| Compound | Space group | Case | Method | Remark | Result |
|---|---|---|---|---|---|
| antipolar Pbca-HfO₂ with 6.25% of the host cations replaced by aluminum and 1.56% of the oxygen sites left vacant to compensate | - | coherent with the (001) plane of the polar phase at -2% biaxial strain, in its own most stable orientation, one SQS supercell (Hf₃₀Al₂O₆₃) | DFT-r2SCAN | not checked against measurements | smallest of the three pseudocubic lattice parameters 4.910 Å; intermediate pseudo-cubic cell parameter 5.139 Å; longest cell edge in the pseudocubic setting 5.204 Å |
| orthorhombic Pd₃Be | Cmcm, No. 63 | structure optimized with r2SCAN, axes chosen so that b > c > a | DFT-PBEsol | - | areal ballistic conductance for transport normal to the (001) plane 0.529 ×10¹⁵ S/m²; areal ballistic conductance for transport normal to the (100) plane 0.750 ×10¹⁵ S/m²; areal ballistic conductance for transport normal to the (010) plane 0.565 ×10¹⁵ S/m²; areal ballistic conductance for transport normal to the (110) plane 0.726 ×10¹⁵ S/m²; areal ballistic conductance for transport normal to the (101) plane 0.712 ×10¹⁵ S/m²; areal ballistic conductance for transport normal to the (011) plane 0.524 ×10¹⁵ S/m² |
| antipolar o-ZrO₂ (210) film (Pbca, freestanding, 8 cation layers thick) | - | pristine surface, indexed using lattice parameters 10.1, 5.3 and 5.1 Å | r2SCAN+rVV10 | not checked against measurements | ⟨q_Bader⟩ of cations in cation layer 1 (surface layer = 1, average of both faces) 2.59 e; ⟨q_Bader⟩ of cations in cation layer 2 (surface layer = 1, average of both faces) 2.66 e; ⟨q_Bader⟩ of cations in cation layer 3 (surface layer = 1, average of both faces) 2.68 e; ⟨q_Bader⟩ of cations in cation layer 4 (surface layer = 1, average of both faces) 2.68 e |
| a-Al₂O₃ with an OH site density of 7.2 sites/nm² | - | reaction O-H* + WF6 → O-WF5* + HF, 1.11 nm² supercell | ωB97M-V//r2SCAN+rVV10 | r2SCAN+rVV10 missed its lab check on barriers; a higher saddle may lie on the way; includes a surface proton's move; one patch of a glass that a learned potential made; other bonds change too; the slab has a lower form | ETS − EIS, with the adsorbed state as initial state (IS) 1.36 eV |
| a-InGaZnO₄ cooled at a rate of 3 × 10¹² K/s | - | O atom (of a hydroxyl; neighbours Ga at 1.85 Å (which has 4 O), Ga at 2.14 Å (5 O); H at 0.992 Å; 0.99 Å from the defect) at interstitial H (charge +1; as a hydroxyl; nearest metals Ga at 2.3 Å, Ga at 2.6 Å, In at 2.8 Å, In at 3.1 Å and In at 3.1 Å) | HSE06 on r2SCAN geometries | such values missed their lab check; a learned potential made the glass; the sign means little, as η is near 1 | NQCC C_Q for ¹⁷O 5.72 MHz; quadrupolar asymmetry parameter ηQ 0.79 |
| gallium mononitride | - | Ag replacing Ga (AgGa), spin state with total moment 1 μB for defect charge -1 and 0 μB for defect charge -2, metastable form of the defect at charge -1 | DFT-HSE06 | - | generalized coordinate change ΔQ, charge states -1/-2 1.18 amu^½ Å; maximum atomic displacement between charge states -1 and -2 0.11 Å |
| non-crystalline AlF₃ | - | reaction Al(acac)3* → Al vacancy + Al(acac)3(g) at a top Al atom (originally bonded to 5 F), 1.39 nm² surface cell | r2SCAN+rVV10 | not checked against measurements; a state may be metastable; crowded by its periodic images; one site of one small amorphous model | etch product desorption energy 3.45 eV |
| cubic MgIn₃ | Pm3̄m, No. 221 | (111) single crystal, in-plane transport perpendicular to [101̄], fully diffuse surface scattering (p = 0) | r2SCAN + a Boltzmann size-effect model | not checked against measurements; its bulk resistivity comes from a calculation that missed its lab check | square-wire resistivity at 295 K and 5 nm linewidth 27.4 micro-ohm cm; square-wire resistivity at 295 K and 10 nm linewidth 17.6 micro-ohm cm; square-wire resistivity at 295 K and 20 nm linewidth 12.6 micro-ohm cm |
| SrGeO₃ in its perovskite form | - | fully optimized at 0 GPa, I4/mcm space group | DFT-PBEsol | not checked against measurements; its symmetry isn't settled | min. optical phonon freq. at Γ (20 atoms/cell, no NAC) 22 cm⁻¹; max. optical phonon freq. at Γ (20-atom cell, no NAC) 772 cm⁻¹ |
| cubic boron monoarsenide | F4̄3m, No. 216 | Ta in an interstitial position (Taᵢ), defect charge +1, carrier-phonon scattering not included | PBEsol (partly with r2SCAN force constants) + T-matrix and Boltzmann transport | the same calculation in r2SCAN missed its lab check on dopants that give free carriers; from a small supercell, whose images affect the defect strongly | defect concentration for a 10% reduction in lattice thermal conductivity at 300 K 2.3e+17 cm^-3; defect concentration for a 50% reduction in lattice thermal conductivity at 300 K 2.3e+18 cm^-3 |
| gaseous C2H5⁻ | - | singlet, anion of: ethyl radical | ωB97X-D3(BJ) | more diffuse functions might bind the anion more; the ion is at best metastable | d(C–C) 1.533 Å; shortest C–H bond distance 1.101 Å; longest bonded C–H distance 1.119 Å |
| bare RuO₂(110) surface | - | H2 adsorbed, 1.18 nm² supercell | rev-vdW-DF2//r2SCAN+rVV10 | this method missed its lab check on desorption; its electronic state is in doubt; r2SCAN+rVV10's magnetism here may be an artefact | adsorption energy of the intact molecule, negative when bound -0.50 eV |
| orthorhombic ordered Hf₀.₅Zr₀.₅O₂ | Cmmm, No. 65 | Cr replacing Hf (CrHf) | r2SCAN with HSE06 band edges | less sure for a partly filled d or f shell; the host's gap may be too narrow; this method missed its lab check | trap level Et − Ev (2+/+) 0.76 eV; trap depth Ec − Et (2+/+) 4.54 eV; trap level Et − Ev (+/0) 1.13 eV; trap depth Ec − Et (+/0) 4.17 eV; trap level Et − Ev (0/−) 1.63 eV; trap depth Ec − Et (0/−) 3.67 eV |
| Pca2₁ HfO₂ with 3.12% Sr on cation sites, compensated by vacancies on 1.56% of O sites | - | ε = -3% (biaxial), (001) film, Hf₃₁SrO₆₃ SQS supercell, uniform P reversal along the tetragonal-mediated path | r2SCAN+rVV10 | this method missed its lab check; real films switch at far lower fields | Ec,int from the path's maximum slope, forward direction 18.2 MV/cm; intrinsic coercive field from max. dE/dP along the path, backward switching 9.6 MV/cm |
| clean (111) surface of Cu | - | reaction SiH2Cl* → SiH2* + Cl* (further dissociation; following SiH2Cl2 → SiH2Cl* + Cl*; the grafted Si is bonded to three Cu of the surface), 0.88 nm² surface cell | r2SCAN+rVV10 | not checked against measurements | reaction energy (ΔE_rxn) 0.00 eV |
| single-layer SnTe with the SnS-type structure | - | +4% armchair strain, transverse lattice parameter fixed, optimized from a polar starting geometry | HSE06 on r2SCAN+rVV10 geometries | not checked against measurements | valence band maximum relative to the vacuum above (at 0.80 of the way from Γ to X) -4.501 eV; conduction-band minimum (CBM) located 0.83 of the way from Γ to Y, measured from the upper-surface vacuum level -3.226 eV |
| rutile magnesium difluoride | - | Mo replacing Mg (MoMg) | r2SCAN with HSE06 band edges | an unsure finite-size correction | ZPL (e⁻ capture at q = +2) 6.80 eV; E_rel (e⁻ capture at q = +2) 1.64 eV; mean phonon energy Eph for capture of an electron by the +2 charge state 73 meV; lower bound on the Huang–Rhys factor S for electron capture in charge state +2 22.5; classical activation energy for non-radiative electron capture by a centre of charge +2 4.06 eV; full width at half maximum of the emission band at 300 K for electron capture at charge +2 0.86 eV |
| gaseous CrI2 | - | name: chromium diiodide | ωB97X-D3(BJ) | - | harmonic wavenumber of normal mode 1 of 3 in order of increasing frequency 27 cm⁻¹; harmonic wavenumber of normal mode 2 of 3 in order of increasing frequency 189 cm⁻¹; harmonic wavenumber of normal mode 3 of 3 in order of increasing frequency 352 cm⁻¹ |
| cubic elemental rhodium | Fm3̄m, No. 225 | Ir on Rh's site at the coherent twin boundary on (111) | DFT-r2SCAN | this method missed its lab check | change in fault energy per 1% of sites, estimated for a dilute random solid solution -0.1 mJ/m² |
| short-circuited Ag(001)/KNbO₃(001)/Ag(001) capacitor with a tetragonal P4mm film | - | 17 cation planes thick, ending in NbO2, fcc Ag strained to fit the film, abrupt single-domain model, polarity named as it started, at the interface that the polarization points away from | r2SCAN+rVV10 | not checked against measurements; the film lost most of its polarization as it relaxed | O(film)–Ag(electrode) contacts per unit interface area 12.7 per nm²; shortest O(film)–Ag(electrode) distance 2.48 Å; interatomic distance averaged over O(film)···Ag(electrode) contacts 2.48 Å; Nb(film)–Ag(electrode) contacts per unit interface area 25.4 per nm²; shortest Nb(film)–Ag(electrode) distance 3.37 Å; interatomic distance averaged over Nb(film)···Ag(electrode) contacts 3.37 Å |
| α-quartz silicon(IV) oxide | - | H in an interstitial position (Hᵢ) | DD-RSH-CAM | - | distance between H and its nearest neighbor O in the +1 charge state 0.99 Å; distance between H and its nearest neighbor Si in the -1 charge state 1.53 Å |
| Hf₀.₅Zr₀.₅O₂ in the tetragonal P42/nmc structure with Ba replacing 3.12% of the cations, charge-balanced by vacancies on 1.56% of the O sites | - | coherent with the (001) plane of the polar phase at -3% biaxial strain, in its own most stable orientation, one SQS supercell (Zr₁₆Hf₁₅BaO₆₃) | DFT (LDA) | not checked against measurements; the tetragonal cell is distorted, and is tetragonal only on average | average high-frequency dielectric constant ε∞ 5.32 |
| monoclinic ordered In₀.₁₂₅Al₀.₈₇₅N | Cm, No. 8 | La replacing Al (LaAl), alloy with ordered site occupancy, 2a crystallographic site with 4 adjacent nitrogen atoms, 1.91 Å away on average | r2SCAN with HSE06 band edges | - | ZPL (e⁻ capture at q = +1) 3.87 eV; E_rel (e⁻ capture at q = +1) 0.42 eV; mean phonon energy Eph for capture of an electron by the +1 charge state 63 meV; lower bound on the Huang–Rhys factor S for electron capture in charge state +1 6.6; classical activation energy for non-radiative electron capture by a centre of charge +1 7.16 eV; full width at half maximum of the emission band at 300 K for electron capture at charge +1 0.42 eV |
| 4H-carborundum | - | H-Al pair (Hᵢ–Al_Si), 4H polytype, charge -1, spin 1/2, on the quasi-cubic site of Si, about Cs symmetry, nucleus: Si with 4 C at 1.89 to 1.91 Å and 1 H at 2.02 Å, 2.02 Å from the atom with the most spin | r2SCAN on HSE06 geometries | this charge is never the stable one; the isotropic part lacks core polarization | isotropic hyperfine interaction with the ²⁹Si nucleus -27.6 MHz; A_dip(²⁹Si) (A∥ = A_iso + 2A_dip) 0.73 MHz |